Simulation summary

Crystal & Space group & Method & Result \\
\hline
BiTcO5 & P-1 & r2SCAN+rVV10 & exfoliation energy 20.2 meV Å⁻² \\
orthorhombic HfSe5 & No. 63 & r2SCAN+D4 & exfoliation energy 13.8 meV Å⁻²; exfoliation energy without dispersion correction 3.9 meV Å⁻² \\
trigonal PaS2 & No. 164 & r2SCAN+rVV10 & exfoliation energy 15.6 meV Å⁻²; exfoliation energy without dispersion correction 2.3 meV Å⁻² \\
monoclinic InSe2 & No. 12 & r2SCAN+rVV10 & exfoliation energy 17.8 meV Å⁻²; ionisation energy of a free-standing layer 5.90 eV; areal magnetization of an isolated monolayer 0 μB per nm²; calculated offset of the lowest direct gap above the band gap Eg in a free-standing single layer 0.25 eV; calculated ΔEg (free-standing 1L − bulk) 0.39 eV \\
1T-SiTe2 & - & r2SCAN+rVV10 & exfoliation energy 18.9 meV Å⁻²; exfoliation energy without dispersion correction 4.2 meV Å⁻² \\
orthorhombic PtSeCl & No. 59 & rev-vdW-DF2 & exfoliation energy 17.7 meV Å⁻² \\
monoclinic GaAlIr2Te8 & No. 10 & r2SCAN+rVV10 & exfoliation energy 37.3 meV Å⁻²; exfoliation energy without dispersion correction 19.4 meV Å⁻² \\
orthorhombic NaOH·H2O & No. 61 & r2SCAN & exfoliation energy 9.4 meV Å⁻² \\
triclinic Pb2Mn5O12 & No. 2 & r2SCAN+rVV10 & exfoliation energy 30.5 meV Å⁻²; exfoliation energy without dispersion correction 15.1 meV Å⁻² \\
rhombohedral Ba2Pb4(OH)2S5 & No. 166 & vdW-DF3-opt2 & exfoliation energy 18.0 meV Å⁻²; ionisation energy of a free-standing layer 2.32 eV; areal magnetization of an isolated monolayer 0 μB per nm²; calculated offset of the lowest direct gap above the band gap Eg in a free-standing single layer 0.00 eV; calculated ΔEg (free-standing 1L − bulk) -0.13 eV \\
rhombohedral In3Te4 & No. 166 & r2SCAN+rVV10 & exfoliation energy 18.3 meV Å⁻²; exfoliation energy without dispersion correction 4 meV Å⁻² \\
monoclinic TaSeS2 & No. 11 & r2SCAN+D4 & exfoliation energy 20.6 meV Å⁻²; exfoliation energy without dispersion correction 6.6 meV Å⁻² \\
rhombohedral KBa3Cu3P3 & No. 160 & r2SCAN+rVV10 & exfoliation energy 32.7 meV Å⁻²; exfoliation energy without dispersion correction 25.8 meV Å⁻² \\
rhombohedral Cd2In2Se5 & No. 160 & r2SCAN+rVV10 & exfoliation energy 33.2 meV Å⁻²; exfoliation energy without dispersion correction 18.1 meV Å⁻² \\
AgAlP2S6 & P-31c & r2SCAN+rVV10 & exfoliation energy 16.6 meV Å⁻² \\
monoclinic UO2(SO4) & No. 12 & r2SCAN+rVV10 & exfoliation energy 11.9 meV Å⁻²; exfoliation energy without dispersion correction -0.40 meV Å⁻² \\
HfTe5 & Cmcm & r2SCAN+rVV10 & exfoliation energy 16.7 meV Å⁻²; exfoliation energy without dispersion correction 3.6 meV Å⁻² \\
SnTe & Cmcm & r2SCAN+rVV10 & exfoliation energy 27.3 meV Å⁻²; exfoliation energy without dispersion correction 11.1 meV Å⁻² \\
AlTe3 & P-3m1 & r2SCAN+D4 & exfoliation energy 12.1 meV Å⁻² \\
monoclinic CuCrP2Se6 & No. 5 & r2SCAN+rVV10 & exfoliation energy 17.6 meV Å⁻²; exfoliation energy without dispersion correction 3.4 meV Å⁻² \\
tetragonal KCa4Co8GaGe7 & No. 107 & r2SCAN+rVV10 & exfoliation energy 31.7 meV Å⁻²; exfoliation energy without dispersion correction 22.2 meV Å⁻² \\
rhombohedral Na2Sn(OH)6 & No. 148 & r2SCAN+rVV10 & exfoliation energy 30.5 meV Å⁻² \\
tetragonal In4SnBi2Te & No. 99 & r2SCAN+rVV10 & exfoliation energy 34.3 meV Å⁻²; exfoliation energy without dispersion correction 18.6 meV Å⁻² \\
rhombohedral Cs4Nb20S41 & No. 160 & r2SCAN+rVV10 & exfoliation energy 11.4 meV Å⁻² \\
rhombohedral SrZnPbAs2 & No. 166 & rev-vdW-DF2 & exfoliation energy 24.0 meV Å⁻² \\
rhombohedral TaS & No. 166 & r2SCAN+rVV10 & exfoliation energy 26.1 meV Å⁻²; exfoliation energy without dispersion correction 4.8 meV Å⁻² \\
rhombohedral Nb4SiS8F3 & No. 160 & vdW-DF3-opt2 & exfoliation energy 11.4 meV Å⁻² \\
monoclinic BiAsO3 & No. 14 & r2SCAN+rVV10 & exfoliation energy 35.5 meV Å⁻² \\
trigonal Sc2Ge2S5 & No. 164 & r2SCAN+rVV10 & exfoliation energy 17.4 meV Å⁻² \\
orthorhombic CoMoTeO6 & No. 18 & r2SCAN+U+rVV10 & exfoliation energy 34.2 meV Å⁻²; exfoliation energy without dispersion correction 14.9 meV Å⁻² \\
orthorhombic TaSe5 & No. 63 & r2SCAN+D4 & exfoliation energy 14.6 meV Å⁻² \\
monoclinic Li2Ca(CO3)2·2H2O & No. 14 & r2SCAN+rVV10 & exfoliation energy 45.5 meV Å⁻² \\